[r²SCAN+rVV10] RP-structured Ba4Ti3O10, unstressed (remark: not checked against measurements): E − E(3 perovskite BaTiO3 + 1 rock-salt BaO) = -381.0 meV per formula unit